Simulation summary

La3Rh2In3 [P-62m] | HSE06 hybrid DFT | bulk modulus B 70 GPa
MoZn3 [P6_3/mmc, No. 194], (0001)-oriented surface, film 4.4 angstroms in thickness | r2SCAN meta-GGA | ⟨dNN⟩ 2.529 Å | height difference between the highest and lowest nuclei in the film 2.807 Å | minimum distance between any two atoms 2.518 Å
Li2ReBr6 [P-31m, No. 162] | DFT-LDA (remark: not the ground state; doubtful) | directionally averaged hole effective mass (harmonic mean) 1.513 m0
CdSn3Zn2O6 [Cm, No. 8], F_i (q = 0), 24-atom simulation cell | HSE06+D3(BJ) | calculated widest band gap in the vicinity of the Fermi level 2.133 eV | calculated occupied-unoccupied gap 0.000 eV